DFT (r2SCAN) run on Sr2ZrHfO6 (C2/m) finished: bulk modulus = 164 GPa
SevenNet-l3i5 (machine-learned potential) run on Lu4Co2NiZn (R-3m, no. 166), lattice parameters set to Sc4Co2NiZn values finished: bulk modulus = 157 GPa
DFT (PBEsol) run on W2CrMn (Fm-3m, no. 225), lattice parameters set to Nb2CrMn values finished: bulk modulus = 230 GPa
DFT (r2SCAN) run on RuW3Ni2Ag2Al8 (Fmmm) finished: bulk modulus = 166 GPa
rev-vdW-DF2 run on CdGeCl4 (C2/m), on the lattice of CdGeBr4 finished: bulk modulus = 5 GPa
r2SCAN+D3(BJ) run on TaWS3Se (P3m1, no. 156) finished: bulk modulus = 58 GPa
PET-MAD-S 1.6 (machine-learned potential) run on MgZrPd2 (Fm-3m, no. 225) finished: bulk modulus = 112 GPa
DFT (PBEsol) run on LaHg2Tl (Fm-3m, no. 225) finished: bulk modulus = 61 GPa
DFT (r2SCAN) run on Rb2FeSe2 (Ibam, no. 72) finished: bulk modulus = 23 GPa
DFT (r2SCAN) run on KNi2Se2 (I4/mmm, no. 139), lattice parameters set to KNi2S2 values finished: bulk modulus = 79 GPa
SevenNet-0 (machine-learned potential) run on W2CoNi4Cu (P4/mmm, no. 123) finished: bulk modulus = 264 GPa
DFT (PBEsol) run on IrGe (P63/mmc, no. 194) finished: bulk modulus = 208 GPa
MACE-MPA-0 (machine-learned potential) run on Sc3Au4 (I4/mmm, no. 139) finished: bulk modulus = 94 GPa
DFT (r2SCAN) run on Fe8Co4PbGe3 (P-43m) finished: bulk modulus = 162 GPa
DFT (PBEsol) run on Mg3Lu4Al (P4/mmm, no. 123) finished: bulk modulus = 52 GPa
DFT (r2SCAN) run on WNbPt2 (Cmmm, no. 65), lattice parameters set to WMoPt2 values finished: bulk modulus = 324 GPa
PET-MAD-S 1.6 (machine-learned potential) run on zeta-Ti4N3 finished: bulk modulus = 209 GPa
DFT (PBEsol) run on ZnHfO3 (R3c, no. 161) (remark: doubtful) finished: bulk modulus = 188 GPa
BEEF-vdW run on Sn2SBr2 (R-3m, no. 166) finished: bulk modulus = 18 GPa
MACE-MPA-0 (machine-learned potential) run on Sr8NbRuO12 (R-3) finished: bulk modulus = 92 GPa
hybrid DFT (HSE06) run on Ir3AgCu2Al2 (Pmmm, no. 47) finished: bulk modulus = 208 GPa
DFT (PBEsol) run on CrCo2Ni9 (P4/mmm, no. 123) finished: bulk modulus = 230 GPa
DFT (PBEsol) run on CdZn2O3 (P3m1) finished: bulk modulus = 125 GPa
DFT (PBEsol) run on Ba3Mo2O9 (R-3m, no. 166) finished: bulk modulus = 107 GPa